Calculated properties

We ran r²SCAN on an O atom (bonded to 1 In, 1 Ga and 2 Zn; 2.85 Å from the defect) at interstitial H (charge -1; as H on metal; nearest metals Zn at 1.8 Å, In at 1.9 Å, In at 2.8 Å, Zn at 3.1 Å and Ga at 3.3 Å) in amorphous In-Ga-Zn oxide (In:Ga:Zn = 3:1:2) (remark: not checked against measurements; a learned potential made the glass; usually not the lowest form at this charge; without the cell's charged background, about 0.2 eV higher per unit of positive charge; with the core hole its sign may differ) and found that its initial-state ΔBE(O 1s) vs. the O mean in the defect-free film is 0.26 eV and its initial-state O 1s core-level shift (CLS) from the same atom's binding energy in the pristine structure is -0.05 eV.
We ran r²SCAN on an O atom (bonded to 3 In and 1 Ga; 3.02 Å from the defect) at interstitial H (charge -1; as a hydroxyl; nearest metals In at 2.5 Å, In at 2.5 Å, In at 2.7 Å, Zn at 2.8 Å and Zn at 2.8 Å) in non-crystalline InGaZnO4 formed by cooling at 3 kelvin per picosecond (remark: not checked against measurements; a learned potential made the glass; it may ionize in a larger cell; metals trap two of the electrons, and in HSE06 such forms are almost never as stable as charge +1; includes a lasting rearrangement of the glass; without the cell's charged background, about 0.2 eV higher per unit of positive charge; with the core hole its sign may differ) and found that its initial-state ΔBE(O 1s) vs. the O mean in the defect-free film is 0.27 eV and its initial-state O 1s core-level shift (CLS) from the same atom's binding energy in the pristine structure is -0.12 eV.
When an O atom (bonded to 1 In, 1 Ga and 1 Zn; 3.97 Å from the defect) at interstitial H (charge +1; as a hydroxyl; nearest metals Zn at 2.2 Å, Ga at 2.4 Å, Zn at 2.4 Å, In at 2.6 Å and In at 2.8 Å) in a-InGaZnO (In:Ga:Zn = 2:1:1) is calculated with r²SCAN (remark: not checked against measurements; a learned potential made the glass; without the cell's charged background, about 0.2 eV higher per unit of positive charge; with the core hole its sign may differ), the initial-state ΔBE(O 1s) vs. the O mean in the defect-free film is -0.26 eV and the initial-state O 1s core-level shift (CLS) from the same atom's binding energy in the pristine structure is 0.27 eV.
When an O atom (bonded to 4 In; 3.93 Å from the defect) at interstitial H (charge +1; as a hydroxyl; nearest metals Zn at 2.4 Å, Zn at 2.5 Å, Ga at 2.6 Å, In at 2.7 Å and In at 2.8 Å) in a-InGaZnO (In:Ga:Zn = 4:2:3) is calculated with r²SCAN (remark: not checked against measurements; a learned potential made the glass; without the cell's charged background, about 0.2 eV higher per unit of positive charge; with the core hole its sign may differ), the initial-state ΔBE(O 1s) vs. the O mean in the defect-free film is -0.67 eV and the initial-state O 1s core-level shift (CLS) from the same atom's binding energy in the pristine structure is 0.05 eV.
When an O atom (bonded to 1 In and 2 Zn; to 1 In and 3 Zn without the defect; 2.49 Å from the defect) at an O vacancy holding one H (charge +1; as H on metal; the missing O was bonded to 1 Ga and 3 Zn; nearest metals Ga at 1.7 Å, Zn at 1.9 Å, Zn at 2.5 Å, Zn at 2.6 Å and Zn at 3.2 Å) in a-InGaZnO (In:Ga:Zn = 1:1:4) is calculated with r²SCAN (remark: not checked against measurements; a learned potential made the glass; includes a lasting rearrangement of the glass; without the cell's charged background, about 0.2 eV higher per unit of positive charge; with the core hole its sign may differ), the initial-state ΔBE(O 1s) vs. the O mean in the defect-free film is -0.18 eV and the initial-state O 1s core-level shift (CLS) from the same atom's binding energy in the pristine structure is 0.23 eV.
We ran r²SCAN on an O atom (bonded to 2 In and 2 Zn; 3.33 Å from the defect) at an O vacancy holding one H (charge -1; as H on metal; the missing O was bonded to 4 Zn; nearest metals Zn at 1.3 Å, Zn at 1.7 Å, Zn at 1.7 Å, Zn at 2.8 Å and In at 3.3 Å) in non-crystalline In-Zn oxide of metal composition In:Zn = 1:3 (remark: not checked against measurements; a learned potential made the glass; it may ionize in a larger cell; metals trap two of the electrons, and in HSE06 such forms are almost never as stable as charge +1; includes a lasting rearrangement of the glass; without the cell's charged background, about 0.2 eV higher per unit of positive charge; with the core hole its sign may differ) and found that its initial-state ΔBE(O 1s) vs. the O mean in the defect-free film is -0.03 eV and its initial-state O 1s core-level shift (CLS) from the same atom's binding energy in the pristine structure is -0.03 eV.